DFT results

LaPdGa2Al4 (space group P4/mmm), Cu substituting for Pd, 1 in 4
functional: OFR2
average DOS within approximately ±0.4 eV of the Fermi level: 0.232 states/eV per atom

RbPdF6, (11-20) film, about 8 Å thick (on the ordered crystal's own axes), with Cl for the outermost F
functional: HSE
remark: doubtful: the average over energy may be far from the value at the Fermi level itself, and can even change the other way
average DOS within approximately ±0.2 eV of the Fermi level: 0.637 states/eV per atom

SrTe2 (space group I4/mcm), (100) surface, 10.4 Å film
functional: r2SCAN+SOC
E_vac − E_CBM: 3.64 eV

ZrCuGe (space group Pnma), (001) surface, 3.7 Å film
functional: r²SCAN
work function φ: 3.41 eV

CsIO3(110) slab (space group Pmn21), 15.0-Å-thick slab
functional: r2SCAN+rVV10
E_vac − E_CBM: 2.15 eV

spinel V2MgO4, Ru_Mg center, 1 of 4 replaced
functional: DFT-LDA
remark: not the ground state; doubtful: it includes the strain energy of another functional's geometry
energy of substitution: 6.49 eV

SnNiCu2O4 (space group P2/m), neutral V_Ni center, relative to the pure elements, supercell of 32 atoms
functional: GGA-PBEsol
energy of formation: 0.74 eV

ScPd5Te (space group P4/mmm), neutral C interstitial, 28-atom cell, from the pure elements
functional: AM05
remark: doubtful: it includes the strain energy of another functional's geometry
energy of formation: 2.78 eV

skutterudite RhP3, neutral P_Rh center, supercell size: 32 atoms
functional: r²SCAN
average DOS within approximately ±0.4 eV of the Fermi level: 0.161 states/eV per atom

CoPt2Ni3 (space group P3m1), (11-20) surface, 7.9 Å film
functional: GGA-PBEsol
E_surf: 2.35 J/m2

Ga25In2Hf9 (space group C2/m), near configuration
functional: HSE
remark: doubtful: it includes the strain energy of another functional's geometry
pair association energy (negative favors association): -0.007 eV

Ga8P2As5Sb (space group Pm), Al_Ga center (site 5 of 8), 1 of 16 replaced
functional: sX-LDA
calculated largest energy gap near the Fermi level: 0.534 eV
calculated energy of the lowest unoccupied state relative to the highest occupied state: 0.534 eV

La2RuNi3 (space group R-3m), Zr substituting for La, 1 in 8
functional: PET-OMAD-S (machine-learned potential)
energy of substitution: 0.27 eV

Ag3PdBa4 (space group Pmm2), In_Pd center, 1 of 4 replaced
functional: PET-OMat-S (machine-learned potential)
energy of substitution: 0.34 eV

Hf2Ge (space group I4/mcm), Sb_Ge center, 1 of 8 replaced
functional: r²SCAN
average DOS within approximately ±0.4 eV of the Fermi level: 0.371 states/eV per atom

PbK2SSe(010) slab (space group P21/m), 8.6-Å-thick slab
functional: optB88-vdW
E_vac − E_CBM: 1.44 eV